vdW-DF3-opt1 predicts that Mo2Re2S7Se (P3m1) (at 0.5 GPa) has a density of states within about 0.4 eV of the Fermi level of 0.520 states/eV per atom.

MS-B86bl predicts that Mn<sub>3</sub>Si<sub>4</sub> (No. 139) (opposite spins on successive (100) layers) has a density of states within about 0.4 eV of the Fermi level of 0.467 states/eV per atom.

TM gives FeCo<sub>9</sub>Pt<sub>2</sub> (No. 156) ((11-20)-plane biaxial strain: +1%) a density of states within about 0.4 eV of the Fermi level of 0.890 states/eV per atom, a spin polarisation near the Fermi level of -62.52 % and a largest spin moment on one atom of 2.724 μB.

GGA-PBEsol gives Sc<sub>5</sub>Ge<sub>3</sub> (No. 193) ((0001)-plane biaxial strain: +3%) (remark: doubtful: the average over energy may be far from the value at the Fermi level itself, and can even change the other way) a density of states within about 0.4 eV of the Fermi level of 0.761 states/eV per atom.

GGA-PBEsol gives R-phase NiTi (No. 147) ([0001], [1-100] shear strain component = +2.25%) a density of states within about 0.4 eV of the Fermi level of 1.188 states/eV per atom, an energy relative to the unstrained cell of 0.837 meV/atom and a shear stress of 0.917 GPa.

WC predicts that In<sub>2</sub>TiN<sub>3</sub> (No. 65) has a density of states within about 0.4 eV of the Fermi level of 0.352 states/eV per atom.

HSE predicts that Ti<sub>6</sub>C<sub>3</sub>N<sub>2</sub> (No. 12) ((010)-plane biaxial strain: -1%) has a density of states within about 0.4 eV of the Fermi level of 0.269 states/eV per atom.

PBEsol+SOC predicts that DyPtSb (I-4m2) (-1% uniaxial strain along [001]) has a density of states within about 0.4 eV of the Fermi level of 1.841 states/eV per atom, a largest spin moment on one atom of 4.632 μB and a largest orbital moment on one atom, in size of 2.572 μB.

DFT-LDA gives Al<sub>3</sub>B<sub>3</sub>Sb<sub>4</sub>As<sub>2</sub> (No. 156) a density of states within about 0.4 eV of the Fermi level of 0.122 states/eV per atom.

r²SCAN predicts that Ti<sub>6</sub>MoCu (No. 65) has a density of states within about 0.4 eV of the Fermi level of 1.256 states/eV per atom and an energy relative to the I4/mmm order of 1.540 meV/atom.

HSE predicts that MnCoPd<sub>2</sub>Ni<sub>8</sub> (No. 2) has a density of states within about 0.4 eV of the Fermi level of 0.262 states/eV per atom, a spin polarisation near the Fermi level of -21.90 % and a largest spin moment on one atom of 4.009 μB.

GGA-PBEsol predicts that Ti<sub>2</sub>V<sub>2</sub>Si<sub>4</sub>As<sub>3</sub>P (No. 107) has a density of states within about 0.4 eV of the Fermi level of 0.350 states/eV per atom, a shear modulus (Hill average) of 117.1 GPa, a Young's modulus (Hill average) of 279.8 GPa, an elastic constant C11 of 356.1 GPa, an elastic constant C12 of 29.62 GPa and an elastic constant C13 of 69.95 GPa.

vdW-DF-cx gives Ni<sub>4</sub>AgPdSn<sub>8</sub> (No. 12) ((001)-plane biaxial strain: -2%) a density of states within about 0.4 eV of the Fermi level of 0.357 states/eV per atom.

r²SCAN predicts that Ti<sub>3</sub>MnPt<sub>12</sub> (No. 229) (lattice parameters set to MnCr<sub>3</sub>Pt<sub>12</sub> values) has a density of states within about 0.4 eV of the Fermi level of 0.457 states/eV per atom, a spin polarisation near the Fermi level of 6.43 %, a shear modulus (Hill average) of 117.1 GPa, a Young's modulus (Hill average) of 306.9 GPa, an elastic constant C11 of 378.6 GPa and an elastic constant C12 of 214.7 GPa.

r²SCAN predicts that HfZrTa<sub>4</sub>Mo<sub>2</sub>C<sub>6</sub> (No. 6) ((010)-plane biaxial strain: -1.5%) has a density of states within about 0.4 eV of the Fermi level of 0.258 states/eV per atom, an energy relative to the unstrained cell of 10.15 meV/atom and a mean in-plane stress, positive in tension of -8.827 GPa.

HSE gives lead metastannate (No. 227) a density of states within about 0.4 eV of the Fermi level of 0.405 states/eV per atom.